Computed values

According to MACE-MPA-0 (machine-learned potential), Sn5GeSi6C4 (space group Fmm2) (remark: doubtful: it relaxed to a cell whose proportions differ from the given one's by over 8%) has an enthalpy of formation of 0.45 eV per atom. According to PBEsol, a MgZrNi2Bi2(110) slab (space group I-42d, No. 122) (film thickness 8.7 Å) has a γ_surf of 1.29 J/m2. According to LDA, a CaNbB4(11-20) slab (space group P6/mmm, No. 191) (film thickness 6.2 Å) (remark: doubtful: it includes the strain energy of another functional's geometry) has a γ_surf of 3.18 J/m2. In experiments on undoped Si (BC8, Ia-3), the band gap is 0.03 eV (direct). According to MS-B86bl, substitutional iridium in silicon (space group Ia-3, No. 206) (1 of 64 replaced) has a computed widest band gap in the vicinity of the Fermi level of 0.219 eV and a computed gap between the highest occupied and lowest unoccupied levels of 0.000 eV. At the r²SCAN+D3(BJ)+SOC level, a Ga4NP2As(11-20) slab (space group P3m1, No. 156) (film thickness 9.3 Å) (remark: doubtful: it includes the strain energy of another functional's geometry) shows a γ_surf of 0.48 J/m2. At the HISS level, ZrMoGe (space group Pnma, No. 62) shows a computed band gap E_g of 0.00 eV. At the r²SCAN+D3(BJ) level, S substituting for O in AgBO2 (space group I-42d) (1 in 16) shows a substitution energy of 2.14 eV. According to RS-DDH, Ag2ZnCl4 (space group I-4, No. 82) has a computed widest band gap in the vicinity of the Fermi level of 4.919 eV and a computed gap between the highest occupied and lowest unoccupied levels of 4.919 eV. According to SG4, a NbNiSi(001) slab (space group Pnma, No. 62) (film thickness 14.0 Å) has a work function Φ of 4.03 eV. According to PBEsol, the (010) surface of Li2UTe3 (space group C2/m) (6.4 Å film) has a maximum local spin moment of 2.105 Bohr magnetons. According to AM05, LaSc2Ni (space group P4/mmm, No. 123) has a mean density of states in a window of roughly ±0.4 eV centred on E_F of 1.205 states/eV per atom. According to PBEsol+U, a neutral vanadium monovacancy in NbVO5 (space group P4/nmm, No. 129) (28-atom supercell) has a total magnetization of the cell of 5 Bohr magnetons and a maximum local spin moment of 1.109 Bohr magnetons. According to PBEsol, a neutral fluorine monovacancy in copper(III) fluoride (space group P6322, No. 182) (24-site supercell, μ_Cu at the Cu-rich limit) has a ΔE_f of -0.96 eV. According to PET-OMat-S (machine-learned potential), Fe6Co2PdPtNi6 (space group Fmm2, No. 42) has an average volume per atom of 11.8 Å³/atom. At the r²SCAN level, manganese replacing rhodium in Zr3Rh2PdAl3 (space group P31m, No. 157) (1 of 6 replaced) shows a mean density of states in a window of roughly ±0.4 eV centred on E_F of 0.510 states/eV per atom. At the vdW-DF-cx level, an ordered Cd0.2Zn0.8Te(010) slab (space group Cm, No. 8) (film thickness 8.7 Å) shows an ionization potential (IP) of 5.31 eV.